Within MACE-MPA-0 (machine-learned potential), the (100) surface of CaMgCu in Pbcm (17.1 Å film) is found to have a surface energy γ of 0.55 J/m². Within r2SCAN meta-GGA, VNi₃(0001) surface in P6₃/mmc, hexagonal (film 8.2 angstroms in thickness) is found to have a mean NN distance of 2.416 angstrom, a film thickness measured between the outermost atomic centers of 6.065 angstrom and a minimum atomic pair distance r_min of 2.400 angstrom. Si_Ga (site 5 of 6) in Ga₆TeSe₂S₃ in P3m1, trigonal (5.56% Si doping) was studied in rev-vdW-DF2, where its computed largest energy gap near the Fermi level equals 0.703 eV and its computed E_LUMO − E_HOMO equals 0.000 eV. L12 TiAl₃ in Pm3̄m, cubic was studied in r2SCAN meta-GGA, where its unit cell dimension a equals 3.956 angstrom, its calculated density equals 3.455 g/cm^3, its mean NN distance equals 2.797 angstrom and its minimum atomic pair distance r_min equals 2.797 angstrom. Experiment gives it a = 3.972 Å (metastable L1_2, AuCu3 type, made by splat cooling). Experiment gives TiAl3 (tetragonal, I4/mmm) a density of 3.37 g/cm³.